Within r2SCAN+rVV10, Li2SnSe3 (Cc) is found to have a bulk modulus B$_{0}$ of 30 GPa.
Within r²SCAN, PtPdNiMo (#99) is found to have a bulk modulus B$_{0}$ of 237 GPa.